Calculated properties

We ran HSE06 ΔSCF on r²SCAN+rVV10 geometries on a C atom (bonded to 3 H and C) of intact adsorbed Si(nPr)Cl3 on hydroxylated monoclinic ZrO$_2$($\bar{1}$11) surface (4.5 bridging OH/nm²) (coverage 0.75 per nm²) (remark: not checked against measurements; partly dissociated, with a bond stretched by over 18%; at best metastable, as a reacted form is lower; a bond of the surface opens) and found that its core-level C 1s binding-energy shift (relative to C bonded to 3 H and C in gaseous Si(nPr)Cl3) is -1.49 eV.

We ran r²SCAN on HSE06 geometries on Y on Al's site next to Zr on Al's site in wurtzite AlN (space group P63mc) (charge 0, spin 1/2, about Cs symmetry, nucleus: Al with 4 N at 1.87 to 1.93 Å, 3.0 Å from the atom with the most spin) and found that its aluminum-27 nuclear quadrupole coupling eQV_zz/h is -3.73 MHz and its N↑ − N↓ in the atom's Voronoi cell is 0.016 electrons.

We ran ωB97X-D3(BJ) on the transition state of the gas-phase addition WO2Cl2 + HCOOH → WO(HCOO)(OH)Cl2 (singlet path, step 2 of 2) and found that its modulus of the imaginary frequency ω‡ is 52 cm⁻¹ and its sum of Hirshfeld atomic charges Σq over the fragment from reactant 1 is 0.03 e.

We ran r²SCAN+rVV10 on rescaled r²SCAN geometries on F trapped at a vacancy of N in TiTaN2 (space group I41/amd) (remark: not checked against measurements; the real crystal is probably full of vacancies, unlike this ideal one) and found that its log10 of the vacancy-to-host-atom ratio at which half of the fluorine is trapped at 100 °C is -45.8, its log10 of the vacancy-to-host-atom ratio at which half of the fluorine is trapped at 400 °C is -25.6 and its log10 of the vacancy-to-host-atom ratio at which half of the fluorine is trapped at 800 °C is -16.2.

When atomic I adsorbed on Al-terminated Al3Ta(110) precovered with 8.6 C per nm² (1.4 nm² cell) is calculated with rev-vdW-DF2 (remark: this method missed its lab check on clean surfaces; the surface itself rearranges; the layer rearranges into a lower form than its reference; the layer has a lower arrangement that the search missed; may include a further rebuilding of the surface), the adsorption energy, with more negative values meaning stronger binding is -3.78 eV.

When an O atom (bonded to 3 In and 1 Zn; 3.10 Å from the defect) at interstitial H (charge +1; as a hydroxyl; nearest metals Zn at 2.3 Å, Zn at 2.5 Å, In at 2.6 Å, In at 2.9 Å and Zn at 2.9 Å) in amorphous indium-zinc oxide (1:3 In:Zn) is calculated with r2SCAN meta-GGA (remark: such values missed their lab check; a learned potential made the glass; includes a lasting rearrangement of the glass), the ¹⁷O quadrupole coupling constant (C_Q) is 2.35 MHz and the quadrupole asymmetry parameter η is 0.78.

When gaseous PhSH (name: benzenethiol) is calculated with G0W0@ωB97X-D3(BJ)//ωB97X-D3(BJ), the binding energy of the occupied level numbered 13 from the HOMO, degenerate sets counted once is 20.0 eV.

When one Ne atom in InGaZnO$_4$ in non-crystalline form (at one cell's bottleneck, in a ring of 2 Ga, 2 In, 1 Zn and 5 O atoms, centred 1.79 Å from the nearest atom of the undisturbed glass, closest contact Ne to O 2.31 Å) is calculated with PBE0-D3(BJ) on r²SCAN+rVV10 geometries (remark: not checked against measurements; a learned potential made the glass; bonds of the glass change), the E$_a$ for permeation (highest transition state on the easiest route through the glass vs. the free gas) is 2.29 eV and the overall diffusion barrier along the optimal minimum-energy path (MEP) through the glass, referenced to the lowest-energy site is 1.67 eV.